the gas-phase dissociative electron attachment e⁻ + GeMe2F2 → GeMe2F⁻ + F by PBE0-D3(BJ)//ωB97X-D3(BJ) (remark: not checked against measurements) => thermochemical threshold E_th(0 K) 3.92 eV
gas-phase dissociative ionization e⁻ + NiCl2(cod) → NiCl2 + cod⁺ + 2 e⁻, cod: 1,5-cyclooctadiene by B2GP-PLYP-D3(BJ)//ωB97X-D3(BJ) (remark: not checked against measurements) => thermochemical threshold E_th(0 K) 9.82 eV
dissociative electron attachment to gas-phase MgI(OH) yielding I⁻ and Mg(OH) by PBE0-D3(BJ)//ωB97X-D3(BJ) (remark: not checked against measurements) => thermochemical threshold E_th(0 K) 0.42 eV
gas-phase dissociative ionization e⁻ + GeMe(CF3) → GeMe + CF3⁺ + 2 e⁻ by PBE0-D3(BJ)//ωB97X-D3(BJ) (remark: not checked against measurements) => thermochemical threshold E_th(0 K) 11.73 eV